Computed values

TiN(111)–orthorhombic Hf₀.₅Zr₀.₅O₂–TiN(111) sandwich structure with its oxygen content raised by 5.6 atoms/nm², O atom (bonded to 2 Hf at 2.03 to 2.16 Å and 1 Zr at 2.05 Å; 2.9 Å from the defect's centre; 4.2 Å into the orthorhombic Hf0.5Zr0.5O2 from the electrode's outer plane that the polarization points away from) at Al on Zr's site (3.1 Å into the orthorhombic Hf0.5Zr0.5O2 from the electrode's outer plane that the polarization points away from) in a stack / PBEsol ΔSCF on r2SCAN geometries (remark: atoms' shifts narrowly missed their lab check; one small model of the interface; the oxide has a head-to-head domain wall) / O 1s chemical shift relative to the same atom in the absence of the defect: -0.47 eV / O 1s core-level shift in the initial-state approximation, with respect to the same atom in the absence of the defect: -0.54 eV / core-hole screening contribution to the O 1s shift with respect to the same atom in the absence of the defect: 0.07 eV
gaseous RuH2Cl2, name: dichlorodihydridoruthenium / binary-encounter-Bethe (BEB) theory on Hartree-Fock orbitals with an ωB97M-V threshold (remark: not checked against measurements) / total cross section for ionization by electron impact at 12 eV: 0.0873 Å² / total cross section for ionization by electron impact at 15 eV: 1.21 Å²
ZrO₂(001) (monoclinic, hydroxylated, bridging OH at 7.5 nm⁻²), C atom (in C4H10AlO; bonded to 3 H and C; one of 2 alike) of the adsorbed product of the step O-H* + AlMe2(OiPr) → O-AlMe(OiPr)* + CH4, adsorbed at a surface density of 0.93 × 10¹⁴ per cm² / r2SCAN+rVV10 (remark: the product may have lower forms) / d_C-H: 1.09 Å / interatomic distance between bonded C atoms: 1.52 Å / vertical distance above the highest heavy atom of the adsorbate-free surface: 3.0 Å
AlN (No. 186), Al primary knock-on atom (PKA), wurtzite, coordinated by 4 N, 192-atom supercell at 0 K, recoil direction about 3° from [101̄0] and 59° from the direction to a bonded neighbor, impact parameter 0.5 Å with the N atom 3.6 Å ahead / r2SCAN molecular dynamics / maximum displacement of the primary knock-on atom after a recoil of 35.7 eV: 2.72 Å / maximum displacement of the primary knock-on atom after a recoil of 42.8 eV: 3.05 Å / maximum displacement of the primary knock-on atom after a recoil of 51.4 eV: 3.80 Å / maximum displacement of the primary knock-on atom after a recoil of 61.6 eV: 5.03 Å / maximum displacement of the primary knock-on atom after a recoil of 74 eV: 5.22 Å / maximum displacement of the primary knock-on atom after a recoil of 88.7 eV: 5.12 Å
Al(C₂H₅)₃_ad on the RhAl(110) facet terminated by both Al and Rh and already bearing F adatoms at an areal density of 9.9 nm⁻², periodic surface cell of 1.01 square nanometres / r2SCAN+rVV10//rev-vdW-DF2 (remark: the same calculation in rev-vdW-DF2 missed its lab check on clean surfaces; the surface itself rearranges; the layer rearranges into a lower form than its reference; it may split as it lands; the layer has a lower arrangement that the search missed; the search may have missed a lower arrangement of the layer; may include a further rebuilding of the surface; it binds differently on the clean surface) / ΔΔE_ads vs. clean surface (positive = weaker binding): -0.62 eV
inward diffusion of F at the Ru(0001) surface, the most weakly bound atom of an adsorbed layer of 5.2 F atoms/nm² (3 per cell), with the others left on the surface, from its most stable site on the surface to that 2.15 to 4.3 Å deep / RPBE + harmonic transition-state theory on rescaled rev-vdW-DF2 geometries and vibrations (remark: not checked against measurements; the saddle leads to a state with a displaced host atom; the saddle leads to a state with another adatom moved) / decadic logarithm of the 200 °C rate coefficient in s⁻¹: -69.8 / decadic logarithm of the 300 °C rate coefficient in s⁻¹: -55.6 / decadic logarithm of the 400 °C rate coefficient in s⁻¹: -45.6
MgZnSe2 (P-4m2), interstitial Ni, an ordered alloy / r2SCAN+rVV10 with HSE06 band edges (remark: a lower state may be missing; such peaks were too low in GaN) / free-to-bound emission peak (radiative hole capture, initial q = 0): 1.36 eV
bixbyite In₂O₃, point defect Rh_{In}, In site, CN = 6 (O), d_avg = 2.18 Å, M = 2 μB (q = +2), 1 μB (q = +1) / HSE06 hybrid DFT (remark: the carrier changes its orbital on the way; the host also self-traps holes; such barriers missed their lab check, and real ones can be far lower) / Marcus barrier height for hole trapping at the defect with charge +1: 0.03 eV
4H-SiC (No. 186), Si_{C}–V_{C} center, ground-state configuration in each charge state / DD-r2SCAN (remark: its two charges lie on unlike sites or axes; not checked against measurements) / (1+/0) charge transition level above the VBM: 1.57 eV / shift per unit pressure of the (+1/0) defect level measured from the valence band edge, ET − EV: -3 meV/GPa / ∂(E_CBM − ε(+1/0))/∂P: 6 meV/GPa
transition state in the aqueous cleavage of the Si-H bond of SiH(GeH3)2-H (a cluster model of SiGe) by HF with H3O⁺, 3 further explicit waters, etchant at 1 mol/L, its parts already together, direct path with no adduct; at this point: Si-F forms, Si-H breaks and 3 H transfers / B3LYP-D4/C-PCM / r(Si–H_leaving): 1.701 Å / magnitude of the imaginary vibrational frequency: 906 cm⁻¹ / r(Si–F, forming): 1.818 Å / angle between the forming bond and the leaving-group bond: 179 degrees
N diffusion along the coincidence interface of Ru(0001) with N-terminated wurtzite AlN(000-1), 4:3 coincidence cell, rotation angle 30°, AlN strained by 0.5% and 0.5% / r2SCAN meta-GGA (remark: this method missed its lab check; an idealized interface) / interstitial N migration energy along [21̄1̄0]: 1.13 eV / interstitial N migration energy along [011̄0]: 1.13 eV
an O vacancy with 2 N in place of 2 O beside it near the interface of amorphous Al2O3 on β-Ga2O3(-201), 1.1 Å into the β-Ga2O3 from interface 1 / HISS (remark: one site in one model; the same calculation in HSE06 missed its lab check) / (0/-2) charge transition level above the VBM of β-Ga₂O₃: 4.00 eV